Q: What does DFT (PBE) give for TiGeO<sub>4</sub> (Cmmm) (on the lattice of SiGeO4)?
A: The mean NN distance is 1.836 Å and the mean distance d<sub>avg</sub> of the 6 nearest atoms from the Ti site is 1.879 Å.

Q: What does DFT (PBE) give for MnO (manganese(II) oxide) (R-3m)?
A: The harmonic mean of the directional hole effective masses is 0.745 m₀ and the largest single-site spin moment (m<sub>max</sub>) is 4.628 Bohr magnetons.
In experiments on it, the ordered moment is 4.7 μB (NaCl type, rhombohedrally distorted, for Mn).